At the HSE06 level, Sr on Hf's site next to a vacancy of O in HfZrO4 in Pc (polar orthorhombic phase, Hf and Zr in alternate (001) planes, charge +1, spin 1/2, on the O site with 2 Hf and 1 Zr at a mean 2.11 Å, about C1 symmetry, nucleus: Zr with 7 O at 2.07 to 2.26 Å, 2.07 Å from the atom with the most spin) (remark: this charge is never the stable one; the isotropic part is numerically unsure by about 3 MHz; the isotropic part lacks core polarization) shows a ⁹¹Zr hyperfine interaction tensor eigenvalue closest to zero of 5.50 MHz, an intermediate-magnitude principal value of the ⁹¹Zr hyperfine tensor of 7.29 MHz and a zirconium-91 principal hyperfine coupling (largest in magnitude) of 8.11 MHz.